- a-In–Ga–Zn–O with cation ratio In:Ga:Zn = 3:1:1, O atom (bonded to 3 In; 3.35 Å from the defect) at interstitial H (charge -1; as H on metal; nearest metals In at 1.9 Å, In at 2.0 Å, Zn at 2.7 Å, Ga at 2.9 Å and In at 3.4 Å): LAK on r²SCAN geometries (remark: such values missed their lab check; a learned potential made the glass; usually not the lowest form at this charge) C_Q(¹⁷O) 3.64 MHz
- rutile GeO2, point defect La_Ge: r²SCAN with HSE06 band edges (remark: less sure for a partly filled d or f shell; the host's gap may be too narrow; this method missed its lab check) (-/0) acceptor level above the valence band 1.17 eV, (-/0) acceptor level below the conduction band 2.59 eV
- Zn atom dissolved interstitially in amorphous Zn2SiO4, charge 0, mean over cells' lowest sites: DD-PBE0 on r²SCAN geometries (remark: not checked against measurements; a learned potential made the glass) E_sol (ref. free Zn atom) -0.53 eV
- H interstitial adjacent to the Ga-terminated GaAs(001)/HfO2 interface, 2.5 Å into the GaAs from interface 2, the lower cation-terminated (001) face of GaAs against HfO2, bonded to 1 As at charge +1, bonded to 1 Ga at charge -1: r2SCAN meta-GGA (remark: one site in one model; one charge is only metastable; the same calculation in HSE06 missed its lab check) (+1/0) charge transition level above the VBM of GaAs 0.88 eV
- siloxane-bridged α-quartz SiO2(0001), bare, C atom (in C3H8N; bonded to 2 H, C and N) of the adsorbed product of the step Hf(NEtMe)4 → Hf(NEtMe)3* + NEtMe*, coverage 0.70 per nm²: PBEsol ΔSCF on r²SCAN+rVV10 geometries (remark: not checked against measurements; the product may have lower forms) C 1s XPS peak shift in binding energy, referenced to C with bonds to 2 H, N and C in Hf(NEtMe)4 vapour 0.72 eV
- β-Si3N4(0001) functionalized with 6.0 NH2 and 6.0 NH per square nanometer, reaction N-Zr(C5H5)(NH2)(NMe2)* + NH3 → N-Zr(C5H5)(NH2)2* + HNMe2 (co-reactant's ligand exchange; following N-H* + ZrCp(NMe2)3 → N-Zr(C5H5)(NMe2)2* + HNMe2 and then N-Zr(C5H5)(NMe2)2* + NH3 → N-Zr(C5H5)(NH2)(NMe2)* + HNMe2; the grafted Zr is bonded to one NH of the surface), 1.50 nm² cell: r²SCAN+rVV10 (remark: this method missed its lab check on barriers) transition-state energy above the adsorbed reactants 0.91 eV, barrier height measured from the separated reactants 0.50 eV, reverse barrier from the adsorbed products 0.43 eV
- clean CoSi2(111) (Si-Co-Si trilayer at the surface) after uptake of 3.6 Br/nm², 1.10 nm² cell: r²SCAN+rVV10 mean q_Bader(Br) for added Br bonded to 1 Co and 1 Si -0.54 e, mean Co–Br bond length for added Br bonded to 1 Co and 1 Si 2.532 Å, ⟨d_Br–Si⟩ for added Br with 1 Co and 1 Si neighbors 2.353 Å
- hydrolysis of the Si–N bond in the silicon nitride cluster model SiF3-N(SiH3)2 by water in aqueous solution, no further explicit waters, etchant at 1 mol/L, associative path: r²SCAN-D4/SMD//B3LYP-D4 (remark: this method missed its lab check; ωB97M-V's Si-N barriers are far below those from measured etch rates) effective activation Gibbs energy at 25 °C (maximum rise above the lowest preceding minimum, reactants included) 103.0 kJ mol⁻¹, log10(k_Eyring/s⁻¹) per bond at 25 °C in pure water -5.3
- oxygen vacancy close to the interface between amorphous SiO2 and (010) β-Ga2O3, 2.4 Å into the β-Ga2O3 from interface 1, at a site bonded to 4 Ga, Fermi level at the VBM of β-Ga2O3, against O2 molecules: HISS (remark: one site in one model; not checked against measurements) formation energy, charge state +2 -3.58 eV, formation energy, charge state +1 0.86 eV, formation energy, charge state 0 4.50 eV
- the reaction CH3CH2OH* → CH3CH2O* + H* on Ru(0001) precovered with 2.0 CH2CHCHCH2 per nm², 1.02 nm² cell: r²SCAN+rVV10//rev-vdW-DF2 (remark: the same calculation in rev-vdW-DF2 missed its lab check on clean surfaces' barriers; any barrier to entering the layer is left out) TS energy vs. gas-phase reactant -0.17 eV
- the aqueous equilibrium [Cd(CH2N5)(H2O)5]⁺ ⇌ [Cd(CH2N5)(OH)(H2O)4] + H⁺, ligand, in any protonation state: 5-aminotetrazolate: ωB97M-V/C-PCM//B3LYP-D4 with no outer waters and a literature proton hydration energy (remark: the same calculation in ωB97M-V/SMD missed its lab check) acid ionization constant (pK_a) at 25 °C 7.4
- amorphous In-Zn oxide (In:Zn = 2:1), O atom (bonded to 4 In; 2.84 Å from the defect) at an O vacancy (charge +2; the missing O was bonded to 3 In; nearest metals In at 1.9 Å, In at 2.2 Å, In at 2.5 Å, In at 3.0 Å and In at 3.2 Å): LAK on r²SCAN geometries (remark: such values missed their lab check; a learned potential made the glass) C_Q(¹⁷O) -3.18 MHz
- β-Ga2O3 in #12, H_i-Fe_Ga, in its lowest form at each charge: r2SCAN meta-GGA (remark: the supercell may bias an open shell's anisotropy; not checked against measurements) lowest principal elastic dipole moment at charge 0 (positive sign: defect expands the lattice) 2.7 eV, intermediate principal elastic dipole component, charge 0 (sign convention: positive = expansive) 8.5 eV, P_1 in the 0 charge state (elastic dipole principal values ordered P_1 ≥ P_2 ≥ P_3, positive for dilatation of the crystal) 8.7 eV
- gas-phase oxidative addition CuCp + SiH2Cl2 → CuH(SiHCl2)Cp: ωB97X-D3(BJ) transition-state entropy at 298 K and 1 bar (relative to the separated reactants, triplet path) -126.6 J/(mol K), zero-point contribution to the transition-state enthalpy (relative to the separated reactants, triplet path) -5.8 kJ/mol
- α-Ga2O3:Ti (R-3c) with Ti_Ga on 6.25% of Ga sites, 2.6×10²¹ cm⁻³, periodic array of neutral dopants, at the undoped r2SCAN lattice, site symmetry 1, no spin-orbit coupling: LAK on r²SCAN geometries (remark: not checked against measurements; another form is close in energy, and other methods may prefer it) fraction of the conduction band edge state on titanium 0.8 %, spin splitting at the bottom of the conduction band (E_minority − E_majority) 0.015 eV
- alpha-Al2O3 in R-3c, Cl on O's site next to F on O's site, charge -1, spin 1/2, about C1 symmetry, nucleus: Al with 5 O at 1.83 to 2.23 Å, 2.44 Å from the atom with the most spin: r²SCAN on HSE06 geometries (remark: this charge is never the stable one; the isotropic part lacks core polarization) a_iso(²⁷Al) 781 MHz, ²⁷Al dipolar hyperfine coupling b (A_∥ = a_iso + 2b) 28.3 MHz